First-principles data

[PBE] L12 PtNi3 (Pm-3m), at 2 GPa: average DOS within approximately ±0.2 eV of the Fermi level = 1.567 states/eV per atom, spin polarization around the Fermi energy = -69.37 %, highest spin moment of any atom = 0.721 μ_B
[r2SCAN] V6AlIn (Pm-3): average DOS within approximately ±0.2 eV of the Fermi level = 1.090 states/eV per atom, spin polarization around the Fermi energy = -51.28 %, highest spin moment of any atom = 0.533 μ_B
[PBE] ordered W0.25Mo0.75N (#164), +4.5% (0001) biaxial strain, out-of-plane dimension fixed: average DOS within approximately ±0.2 eV of the Fermi level = 0.454 states/eV per atom, elastic strain energy = 90.18 meV/atom, mean in-plane stress (negative in compression) = 29.10 GPa
[r2SCAN+rVV10] Ga2PBr (#123): average DOS within approximately ±0.2 eV of the Fermi level = 0.291 states/eV per atom, mean magnitude of the group velocity on the Fermi surface = 8.492 10⁵ m/s
[PBE] AuAl (#62): average DOS within approximately ±0.2 eV of the Fermi level = 0.235 states/eV per atom
[PBE+D3(BJ)] ordered TiS1.5Te0.5 (#156), biaxially strained by +2% in the (0001) plane: average DOS within approximately ±0.2 eV of the Fermi level = 0.637 states/eV per atom, elastic strain energy = 6.578 meV/atom, mean in-plane stress (negative in compression) = 2.606 GPa
[PBEsol] MnFePt6 (#123): average DOS within approximately ±0.2 eV of the Fermi level = 0.827 states/eV per atom, spin polarization around the Fermi energy = 1.14 %, highest spin moment of any atom = 3.741 μ_B
[PBEsol] Pb3Si7 (#160): average DOS within approximately ±0.2 eV of the Fermi level = 0.101 states/eV per atom
[PBEsol] niobium disulphide (NbS2), 2D form, biaxial strain ε∥ = +3%: average DOS within approximately ±0.2 eV of the Fermi level = 0.658 states/eV per atom, elastic strain energy = 18.99 meV/atom, average in-plane stress (tensile positive) = 3.147 N/m
[TPSS] Ta3W2Pt5 (#123), biaxially strained by -0.75% in the (001) plane: average DOS within approximately ±0.2 eV of the Fermi level = 0.691 states/eV per atom
[LAK] WC-type molybdenum phosphide: average DOS within approximately ±0.2 eV of the Fermi level = 0.370 states/eV per atom, mean magnitude of the group velocity on the Fermi surface = 6.338 10⁵ m/s
[r2SCAN] SrCaNb2O6 (P4/mmm): average DOS within approximately ±0.2 eV of the Fermi level = 0.254 states/eV per atom
[PBEsol] NiRu (#123): average DOS within approximately ±0.2 eV of the Fermi level = 1.322 states/eV per atom, mean magnitude of the group velocity on the Fermi surface = 3.853 10⁵ m/s
[r2SCAN] Sr2FeVO6 (P4/mmm): average DOS within approximately ±0.2 eV of the Fermi level = 0.207 states/eV per atom, spin polarization around the Fermi energy = -14.09 %, highest spin moment of any atom = 3.543 μ_B
[optB88-vdW] Nb4VC5 (#166): average DOS within approximately ±0.2 eV of the Fermi level = 0.430 states/eV per atom
[PBE] AgBiO3 (R-3), on the lattice of NaBiO3 (remark: doubtful): average DOS within approximately ±0.2 eV of the Fermi level = 0.202 states/eV per atom
[PBEsol] PdPtGe2 (#31): average DOS within approximately ±0.2 eV of the Fermi level = 0.282 states/eV per atom
[r2SCAN] Heusler LiAg2In: average DOS within approximately ±0.2 eV of the Fermi level = 0.265 states/eV per atom, mean magnitude of the group velocity on the Fermi surface = 13.02 10⁵ m/s
[LDA] L10 iron platinum (#123), biaxially strained by -1% in the (001) plane (remark: doubtful): average DOS within approximately ±0.2 eV of the Fermi level = 0.791 states/eV per atom
[revPBE] K5NBr2 (#123), fixed K5NI2 cell (remark: doubtful): average DOS within approximately ±0.2 eV of the Fermi level = 0.225 states/eV per atom
[BLYP] FeRhPd2 (#225): average DOS within approximately ±0.2 eV of the Fermi level = 1.572 states/eV per atom, mean magnitude of the group velocity on the Fermi surface = 2.260 10⁵ m/s, spin polarization around the Fermi energy = -19.61 %, highest spin moment of any atom = 3.215 μ_B
[PBE] In4NP2As (#38), P = 8 GPa: average DOS within approximately ±0.2 eV of the Fermi level = 0.110 states/eV per atom
[r2SCAN] TaGeSi (#8): average DOS within approximately ±0.2 eV of the Fermi level = 0.243 states/eV per atom
[PBE] Ta2NbMoC4 (#8): average DOS within approximately ±0.2 eV of the Fermi level = 0.297 states/eV per atom
[PBEsol] bcc elemental silver: average DOS within approximately ±0.2 eV of the Fermi level = 0.279 states/eV per atom, mean magnitude of the group velocity on the Fermi surface = 13.76 10⁵ m/s, energy per atom referenced to the R-3m structure = 30.54 meV/atom
[PBE] NbWO4 (I-4m2), +2.4% biaxial strain in the (001) plane, other dimensions held: average DOS within approximately ±0.2 eV of the Fermi level = 0.283 states/eV per atom, elastic strain energy = 28.12 meV/atom, mean in-plane stress (negative in compression) = 15.63 GPa
[AM05] MoTaN2 (#187): average DOS within approximately ±0.2 eV of the Fermi level = 0.506 states/eV per atom, mean magnitude of the group velocity on the Fermi surface = 3.620 10⁵ m/s
[LDA] PbWS2Se2 (P2/m), -1.6% uniaxial strain along [001] (remark: doubtful): average DOS within approximately ±0.2 eV of the Fermi level = 0.342 states/eV per atom
[PW91] HfZrCoP (P21/m): average DOS within approximately ±0.2 eV of the Fermi level = 0.772 states/eV per atom
[PBE] L11 NiCu (#166) (remark: doubtful): average DOS within approximately ±0.2 eV of the Fermi level = 0.835 states/eV per atom
[PBEsol] RuRh2Co2 (#139): average DOS within approximately ±0.2 eV of the Fermi level = 1.162 states/eV per atom, spin polarization around the Fermi energy = -18.30 %, highest spin moment of any atom = 1.641 μ_B
[PBE] LiLa2ZnTl2 (#187): average DOS within approximately ±0.2 eV of the Fermi level = 1.133 states/eV per atom